Simulation summary

Calculations on an O atom (bonded to 1 In, 2 Ga and 1 Zn; 2.62 Å from the defect) at an O vacancy (charge 0; the missing O was bonded to 1 In, 1 Ga and 2 Zn; nearest metals Zn at 1.7 Å, Zn at 1.7 Å, Ga at 1.7 Å, In at 2.4 Å and In at 3.4 Å) in amorphous InGaZnO4 (cooled at 270 K/ps) with r2SCAN (remark: not checked against measurements; a learned potential made the glass; includes a lasting rearrangement of the glass; with the core hole its sign may differ) yield an initial-state O 1s binding energy relative to the average for oxygen in the defect-free film of -0.14 eV and a change in the atom's initial-state O 1s binding energy on introducing the defect of -0.47 eV.